First-principles data

Q: What does DFT-r2SCAN give for monoclinic CaGaAlSe<sub>2</sub>S<sub>2</sub> (space group P2<sub>1</sub>) (+0.8% biaxial strain in the (010) plane)?
A: The static ε<sub>r</sub> is 9.5.